Computed values

At the PBE level, InGa2Al3P6 (Cm) shows a mh* (harmonic average over directions) of 0.273 mₑ, a G_VRH of 45.16 GPa, an isotropic Young's modulus in the Voigt–Reuss–Hill (VRH) scheme of 113.2 GPa, a highest zone-center phonon frequency of the computed cell of 418.0 cm^-1, a mixing enthalpy with respect to R3m GaAlP2 and R3m InAlP2 of -1.595 meV per atom and a polycrystalline Poisson's ratio ν (Hill average) of 0.253.
At the r2SCAN level, Li on the Zn site in B2 CuZn (x_Li = 25%) shows a near-Fermi-level density of states (DOS, window half-width ≈ 0.4 eV) of 0.256 states/eV per atom.
At the LDA level, Mg2ZnCdCl8 (P-1) shows a G_VRH of 14.67 GPa and an isotropic Young's modulus in the Voigt–Reuss–Hill (VRH) scheme of 37.61 GPa.
According to revTPSS, the (010) surface of gamma-Y2Si2O7 (P21/c) (16.2 Å film) has an ionization energy of 6.41 eV.
According to PW91, Zn5S4Se(11-20) surface (R3m, no. 160) (d_slab = 5.8 Å) has a calculated direct band gap of 2.621 eV.
According to r2SCAN, lonsdaleite-type Sn(10-10) surface (d_slab = 12.0 Å, hydrogen termination) has an ionization energy of 4.57 eV.
According to LAK, C on the N site (next to 2 Hf and 4 Zr) in HfZrN2 (C2/m, no. 12) (x_C = 25%) has a near-Fermi-level density of states (DOS, window half-width ≈ 0.4 eV) of 0.264 states/eV per atom.
According to HSE06@PBE, Ge3Si (P6_3mc, no. 186) has a calculated direct band gap of 0.632 eV.
At the PBEsol level, WMoSi4 (C2/m, no. 12) shows a ΔEf of -0.52 eV atom⁻¹.
According to PET-OMat-S (machine-learned potential), Ru2Co3AgAl6 (P-3m1, no. 164) has a compression modulus of 165 GPa.
According to PBE, In3AsSb2(010) surface (Imm2, no. 44) (d_slab = 6.8 Å) has an E_vac − E_CBM of 4.29 eV.
At the revPBE level, PtPdSe4 (P2_1/c, no. 14) shows a calculated direct band gap of 0.518 eV.
At the TPSS level, La2LiAg3 (R-3m, no. 166) (remark: doubtful: it includes the strain energy of another functional's geometry) shows a ΔEf of -0.12 eV atom⁻¹.
According to r2SCAN, AlGa3Sb3As (Amm2) has a lattice constant a of 4.268 Å, a length of lattice vector b of 8.537 Å, a c lattice constant of 12.08 Å, a crystal density of 5.103 g/cm^3, an average nearest-neighbor distance of 2.573 Å and an Al–neighbour distance averaged over the 4 closest atoms of 2.622 Å.
According to PBEsol+D3(BJ), Al on the Sn site (next to 3 S and 3 Se) in Sn2S2SeTe (P3m1, no. 156) (sublattice concentration 1/8) has a near-Fermi-level density of states (DOS, window half-width ≈ 0.4 eV) of 0.280 states/eV per atom.
According to rev-vdW-DF2, Sc4In2AlGaN8 (Fmm2, no. 42) (remark: doubtful) has a mh* (harmonic average over directions) of 0.587 mₑ.
According to PBEsol, Li2Sr2CTe(100) surface (Pmn2_1, no. 31) (d_slab = 6.2 Å) has an average nearest-neighbor distance of 2.429 Å, a slab thickness between the outermost nuclei of 6.337 Å and a smallest interatomic separation of 1.295 Å.
According to PET-OMat-S (machine-learned potential), body-centered cubic Nb(111) surface (d_slab = 9.4 Å) has a surface energy σ of 2.26 J m⁻². Experiment gives Nb (Im-3m) a mean surface energy of 2.1 J/m² (high temperature, near melting point).
According to HSEsol, HfGeO4 (I41/a) has a calculated widest gap in the density of states around EF of 5.861 eV and a calculated E_LUMO − E_HOMO of 5.861 eV.
According to HSE06@PBE, Al2GeSiO7(010) surface (Cm, no. 8) (d_slab = 7.8 Å) has a calculated energy band gap of 4.73 eV.
According to MACE-MPA-0 (machine-learned potential), Cd on the Sb site (site 4 of 4) in BaCaSb4 (Pm, no. 6) (sublattice concentration 1/16) has an energy of substitution of 0.14 eV.
At the PBE level, AuAlS3(010) surface (Cc, no. 9) (d_slab = 16.9 Å) shows a calculated direct band gap of 0.444 eV.
At the PBE+D3(BJ) level, In2GaSe4 (P3m1, no. 156) shows a near-Fermi-level density of states (DOS, window half-width ≈ 0.2 eV) of 0.447 states/eV per atom.
According to PET-MAD-S 1.6 (machine-learned potential), Mo on the Sc site in Sc2AgGeN4 (P-6m2, no. 187) (sublattice concentration 1/8) has an energy of substitution of 2.45 eV.
At the PBEsol level, Cs2Pb2Br3Cl3 (Fmmm, no. 69) shows a ΔEf of -1.48 eV atom⁻¹.
According to HSE06, Ta on the Zr site in tetragonal ZrO2 (x_Ta = 12.5%) has a calculated widest gap in the density of states around EF of 4.268 eV, a calculated E_LUMO − E_HOMO of 0.891 eV, a net spin magnetization integrated over the cell of 0.998 Bohr magnetons and a largest on-site spin moment of 0.728 Bohr magnetons. Measurements on undoped ZrO2 (tetragonal, P42/nmc) find a band gap of 5.8 eV.
According to r2SCAN, SrCu2Sb2(110) surface (P4/nmm, no. 129) (d_slab = 9.0 Å) has a near-Fermi-level density of states (DOS, window half-width ≈ 0.2 eV) of 0.420 states/eV per atom.
At the PBEsol level, VSb2(101) surface (I4/mcm, no. 140) (d_slab = 8.4 Å) shows an average nearest-neighbor distance of 2.610 Å, a slab thickness between the outermost nuclei of 7.101 Å and a smallest interatomic separation of 2.438 Å.
According to SevenNet-l3i5 (machine-learned potential), BaSrHf2O6 (Fm-3m, no. 225) has a compression modulus of 161 GPa.
According to MACE-MPA-0 (machine-learned potential), the neutral Al vacancy (site 5 of 6) in Al6PAs2Sb3 (Pm, no. 6) (48-atom supercell, referenced to the pure elements) has a formation enthalpy of 1.58 eV.
At the SevenNet-0 (machine-learned potential) level, the (110) surface of diamond cubic Si (Fd-3m) (5.8 Å film, hydrogen-capped) shows a surface energy referenced to the bulk and molecular H2 of -0.024 J m⁻².
At the PET-OMAD-S+D3(BJ) (machine-learned potential) level, the (110) surface of zinc-blende GaN (F-43m) (7.9 Å film) shows a surface energy σ of 2.31 J m⁻².